Computed values

sinoite (Si2N2O), vacancy-vacancy pair (v_O–v_O), charge +1, spin 1/2, about Cs symmetry, nucleus: N with 3 Si at 1.70 to 1.75 Å, 1.7 Å from the atom with the most spin, mean of 2 alike
functional: DD-PBE0 on HSE06 geometries
remark: this charge is never the stable one
isotropic part of the nitrogen-14 hyperfine tensor: 17.5 MHz
dipolar hyperfine coupling T of ¹⁴N (A∥ = A_iso + 2T): 2.85 MHz
¹⁴N nuclear quadrupole coupling constant: -2.23 MHz
local spin population from Voronoi analysis: 0.055 electrons

alpha-GaN, nitrogen-nitrogen pair (N_i–N_i), charge +1, spin 1/2, about C1 symmetry, nucleus: N with 2 N at 1.34 to 1.40 Å and 1 Ga at 1.87 Å, part of the defect and with the most spin, mean of 2 alike
functional: HSE
isotropic part of the nitrogen-14 hyperfine tensor: 24.6 MHz
dipolar hyperfine coupling T of ¹⁴N (A∥ = A_iso + 2T): 23.1 MHz
¹⁴N nuclear quadrupole coupling constant: 4.28 MHz
nuclear quadrupole coupling asymmetry η: 0.59
local spin population from Voronoi analysis: 0.378 electrons
l = 0 projected spin population in the atom's PAW sphere: 0.013 electrons

beta-Si3N4, nitrogen antisite on the silicon site (N_Si), charge +2, spin 1/2, about Cs symmetry, nucleus: N with 3 Si at 1.72 to 1.73 Å, 2.8 Å from the atom with the most spin, mean of 2 alike
functional: HSE
isotropic part of the nitrogen-14 hyperfine tensor: 1.44 MHz
dipolar hyperfine coupling T of ¹⁴N (A∥ = A_iso + 2T): 1.16 MHz
¹⁴N nuclear quadrupole coupling constant: -2.29 MHz
nuclear quadrupole coupling asymmetry η: 0.09
local spin population from Voronoi analysis: 0.016 electrons
l = 0 projected spin population in the atom's PAW sphere: 0.001 electrons

wurtzite AlN in P63mc, oxygen-vacancy pair (O_N–v_Al), charge -1, spin 1/2, about C1 symmetry, nucleus: N with 4 Al at 1.89 to 1.90 Å, 2.9 Å from the atom with the most spin
functional: DD-PBE0 on HSE06 geometries
isotropic part of the nitrogen-14 hyperfine tensor: 3.58 MHz
dipolar hyperfine coupling T of ¹⁴N (A∥ = A_iso + 2T): 2.39 MHz
¹⁴N nuclear quadrupole coupling constant: -0.06 MHz
local spin population from Voronoi analysis: 0.040 electrons

alpha-quartz SiO2 in P3221, nitrogen-fluorine pair (N_O–F_i), charge +1, spin 1/2, about C1 symmetry, nucleus: N with 1 F at 1.33 Å and 2 Si at 1.84 to 1.85 Å, part of the defect and with the most spin
functional: PBEsol on HSE06 geometries
isotropic part of the nitrogen-14 hyperfine tensor: 21.1 MHz
dipolar hyperfine coupling T of ¹⁴N (A∥ = A_iso + 2T): 36.2 MHz
local spin population from Voronoi analysis: 0.669 electrons

monoclinic HfO2 in P21/c, N on O's site next to Si on Hf's site, charge 0, spin 1/2, on the O site with 4 Hf at a mean 2.20 Å, about C1 symmetry, nucleus: N with 1 Si at 1.77 Å and 3 Hf at 2.38 to 2.78 Å, part of the defect and with the most spin
functional: PBEsol on HSE06 geometries
remark: this charge is never the stable one
isotropic part of the nitrogen-14 hyperfine tensor: 20.1 MHz
dipolar hyperfine coupling T of ¹⁴N (A∥ = A_iso + 2T): 30.6 MHz
¹⁴N nuclear quadrupole coupling constant: 4.09 MHz
local spin population from Voronoi analysis: 0.671 electrons

wurtzite ZnO, nitrogen substituting for oxygen (N_O), charge 0, spin 1/2, about Cs symmetry, nucleus: N with 4 Zn at 1.96 to 2.01 Å, part of the defect and with the most spin
functional: DD-PBE0 on HSE06 geometries
remark: its structure isn't quite that of the measured centre
isotropic part of the nitrogen-14 hyperfine tensor: 18.7 MHz
dipolar hyperfine coupling T of ¹⁴N (A∥ = A_iso + 2T): 31.8 MHz
¹⁴N nuclear quadrupole coupling constant: 5.47 MHz
local spin population from Voronoi analysis: 0.687 electrons

m-ZrO2, nitrogen-hydrogen pair (N_O–H_i), charge -1, spin 1/2, on the O site with 3 Zr at a mean 2.09 Å, about C1 symmetry, nucleus: N with 1 H at 1.03 Å and 3 Zr at 2.11 to 2.20 Å, part of the defect, 2.17 Å from the atom with the most spin
functional: DD-PBE0 on HSE06 geometries
remark: this charge is never the stable one
isotropic part of the nitrogen-14 hyperfine tensor: -0.67 MHz
dipolar hyperfine coupling T of ¹⁴N (A∥ = A_iso + 2T): -0.10 MHz
¹⁴N nuclear quadrupole coupling constant: 2.67 MHz
local spin population from Voronoi analysis: 0.004 electrons

4H-SiC in P63mc, fluorine-nitrogen pair (F_C–N_i), 4H polytype, charge +1, spin 1/2, on the hexagonal site of C, about Cs symmetry, nucleus: N with 3 Si at 1.78 to 1.86 Å and 1 F at 1.96 Å, part of the defect and with the most spin
functional: PBEsol on HSE06 geometries
remark: a lower, rearranged state exists
isotropic part of the nitrogen-14 hyperfine tensor: 21.5 MHz
dipolar hyperfine coupling T of ¹⁴N (A∥ = A_iso + 2T): 28.5 MHz
¹⁴N nuclear quadrupole coupling constant: 1.28 MHz
local spin population from Voronoi analysis: 0.538 electrons

diamond cubic Si, nitrogen-vacancy pair (N_Si–v_Si), charge 0, spin 1/2, about Cs symmetry, nucleus: N with 3 Si at 1.83 Å, part of the defect, 4.41 Å from the atom with the most spin
functional: DD-PBE0 on HSE06 geometries
isotropic part of the nitrogen-14 hyperfine tensor: 0.50 MHz
dipolar hyperfine coupling T of ¹⁴N (A∥ = A_iso + 2T): 0.26 MHz
¹⁴N nuclear quadrupole coupling constant: -3.27 MHz
local spin population from Voronoi analysis: 0.005 electrons

cubic BN, missing boron atom (v_B), charge -1, spin 1, about Cs symmetry, nucleus: N with 3 B at 1.49 to 1.51 Å, 2.76 Å from the atom with the most spin
functional: r2SCAN on HSE06 geometries
remark: in a test radical the isotropic part was over 25% off the all-electron value
isotropic part of the nitrogen-14 hyperfine tensor: 18.2 MHz
dipolar hyperfine coupling T of ¹⁴N (A∥ = A_iso + 2T): 8.33 MHz